When BeIn2At4 (Fd-3m) is calculated with hybrid DFT (HSE06), the computed lowest direct bandgap is 1.97 eV.

We ran hybrid DFT (HSE06) on ordered Ga0.5Al0.5Te (Cm, no. 8) and found that its computed lowest direct bandgap is 2.04 eV.

When Ca2Zr3O8 (Pm) is calculated with DFT (r2SCAN), the computed lowest direct bandgap is 4.54 eV.

As measured, LiF (Fm-3m) has a band gap of 13.6 eV (direct, at zone centre). We ran hybrid DFT (HSE06) on LiF (P42/mnm) and found that its computed lowest direct bandgap is 9.84 eV.

We ran hybrid DFT (HSE06) on Cs2LiAs (Cmcm) and found that its computed lowest direct bandgap is 1.43 eV.

When KNbS2 (P63/mmc) is calculated with DFT (r2SCAN), the computed lowest direct bandgap is 1.39 eV.

When LuNpF6 (Pmn2_1, no. 31) is calculated with DFT (r2SCAN), the computed lowest direct bandgap is 2.02 eV.

We ran hybrid DFT (HSE06) on Ba2CdBi2 (Ibam, no. 72) and found that its computed lowest direct bandgap is 0.77 eV.

We ran DFT (r2SCAN) on Li4GaSbO6 (C2) and found that its computed lowest direct bandgap is 4.69 eV.

When Li2CaSiSe4 (I-42m) is calculated with hybrid DFT (HSE06), the computed lowest direct bandgap is 2.71 eV.

We ran hybrid DFT (HSE06) on lithium potassium tungstate (KLiWO4) (P6_3, no. 173) and found that its computed lowest direct bandgap is 6.25 eV.

When LuBiSe3 (P21/m) is calculated with hybrid DFT (HSE06), the computed lowest direct bandgap is 2.37 eV.

We ran hybrid DFT (HSE06) on Na2AuBi (Cmme) and found that its computed lowest direct bandgap is 0.60 eV.

We ran hybrid DFT (HSE06) on Rb2PbF6 (Fm-3m) and found that its computed lowest direct bandgap is 5.62 eV.

When LiBaVO4 (P6_3, no. 173) is calculated with hybrid DFT (HSE06), the computed lowest direct bandgap is 5.61 eV.

When Na2TlFe3O6 (P1, no. 1) is calculated with hybrid DFT (HSE06), the computed lowest direct bandgap is 3.95 eV.